PBEsol run on NiCoFe3 (R3m, no. 160) (remark: not the ground state) finished: lowest optical phonon at the zone centre (negative if imaginary) = 55.94 cm⁻¹
PBEsol run on Ta4WCr (P4/mmm) finished: density of states within about 0.2 eV of the Fermi level = 1.036 states/eV per atom
PBEsol run on PtSnTe (Pca21) finished: volume = 22.8 Å³/atom
rSCAN run on HfSSe (P-1), P substituting for S, 1 in 12 (remark: doubtful: it includes the strain energy of another functional's geometry) finished: substitution energy = 2.79 eV
PET-OMAD-S (machine-learned potential) run on NbTaTi (I4mm, no. 107) finished: bulk modulus = 134 GPa
HISS run on Sn2In3Ca3 (Cmcm, no. 63) finished: density of states within about 0.4 eV of the Fermi level = 0.393 states/eV per atom
PBEsol run on Ni3Mn(0001) surface (R-3m, no. 166), 4.0 Å film finished: mean distance to the nearest neighbour = 2.416 Å, distance between the film's outermost nuclei = 2.207 Å, shortest distance between two atoms = 2.394 Å
LDA run on Mo6C2AsP (Amm2, no. 38) (remark: doubtful: it includes the strain energy of another functional's geometry) finished: energy of formation = -0.19 eV/atom
r²SCAN+SOC run on Al5RhLa (P4/mmm, no. 123), neutral La_Rh defect, 28-atom cell (remark: doubtful: a label or description may not fit the structure that was computed) finished: density of states within about 0.4 eV of the Fermi level = 0.425 states/eV per atom
PBEsol run on Ni6Ir2Mn(001) surface (P-1, no. 2), 10.8 Å film (remark: not the ground state) finished: surface energy = 2.77 J/m2
SevenNet-0 (machine-learned potential) run on Zr6Ba2O13 (C2/m, no. 12), neutral Li_i defect, 42-atom cell, from the pure elements (remark: doubtful: it relaxed to a cell whose proportions differ from the given one's by over 8%) finished: defect formation energy = 0.83 eV
PBEsol run on MnCr2B4 (Immm) finished: density of states within about 0.4 eV of the Fermi level = 0.653 states/eV per atom, spin polarisation near the Fermi level = 0.55 %, largest spin moment on one atom = 1.296 μB
r²SCAN run on Pd9Mg2Ca (P4/mmm, no. 123) finished: lattice constant a = 4.005 Å, lattice constant c = 11.88 Å
OFR2 run on AlZn5Sr6(010) surface (Cmmm, no. 65), 16.2 Å film finished: density of states within about 0.2 eV of the Fermi level = 0.840 states/eV per atom
HSE06 run on FeZr3 (P4/mmm, no. 123), Zn_Fe defect, 1 in 8 (remark: doubtful) finished: net spin moment of the cell = 6.295 μB
TASK run on orthorhombic magnesium silicon nitride (Pna21, no. 33), Co_Si defect, 1 in 8 finished: net spin moment of the cell = 4.997 μB, largest spin moment on one atom = 3.098 μB
LDA run on PbB2Se4 (I422, no. 97), P_Se defect, 1 in 16 (remark: doubtful: it includes the strain energy of another functional's geometry) finished: substitution energy = 1.46 eV
PBEsol run on LaYAl2O6 (Imm2) finished: energy of formation = -3.44 eV/atom
HSE06 run on triclinic CaGe2O5, Cu_Ge defect (site 3 of 3), 1 in 8 finished: substitution energy = 6.78 eV
HSE06 run on Zn6Pt3Sr2(10-10) surface (P-62m, no. 189), 13.3 Å film finished: computed band gap = 0.00 eV
PBEsol run on Mo13W2 (P-1, no. 2), neutral Va_W defect, 30-atom cell finished: density of states within about 0.4 eV of the Fermi level = 0.653 states/eV per atom
PBEsol run on WNiLaNaO6 (P21/m, no. 11), Mn_Na defect, 1 in 4 finished: net spin moment of the cell = 12 μB, largest spin moment on one atom = 4.229 μB
PET-OMAD-S+D3(BJ) (machine-learned potential) run on chalcopyrite copper indium diselenide (I-42d, no. 122), Ag_Cu defect, 1 in 10 finished: substitution energy = 0.24 eV
LAK run on AlCdAsSe(11-20) surface (R3m, no. 160), 4.1 Å film finished: electron affinity = 3.35 eV
HSE06 run on IrGe4 (P3121, no. 152), Ru_Ir defect, 1 in 6 finished: density of states within about 0.4 eV of the Fermi level = 0.182 states/eV per atom
PET-OMat-S (machine-learned potential) run on GaMgSr (Pnma, no. 62) finished: bulk modulus = 31 GPa
optB88-vdW run on NiFe2As(110) surface (I-4, no. 82), 12.9 Å film (remark: doubtful: it includes the strain energy of another functional's geometry) finished: surface energy = 0.99 J/m2
r²SCAN run on NbTi2CN2 (I4/mmm, no. 139), neutral Va_Ti defect, 30-atom cell, from the pure elements finished: defect formation energy = 3.29 eV
HSE06 run on VTiCa2O6 (C2/m, no. 12), neutral Va_Ca defect, 40-atom cell finished: density of states within about 0.4 eV of the Fermi level = 0.001 states/eV per atom, net spin moment of the cell = 2 μB, largest spin moment on one atom = 0.777 μB
HSE06 run on Si5CGe4 (P1, no. 1), As_Ge defect (site 4 of 4), 1 in 12 finished: density of states within about 0.4 eV of the Fermi level = 0.075 states/eV per atom
PBEsol run on Al3Rh4Ti (P4/mmm, no. 123) finished: density of states within about 0.4 eV of the Fermi level = 0.558 states/eV per atom
PET-OMAD-S (machine-learned potential) run on AlRu4Sc2Mg (P4/mmm, no. 123), neutral Sc_Mg defect, 32-atom cell, from the pure elements finished: defect formation energy = -1.58 eV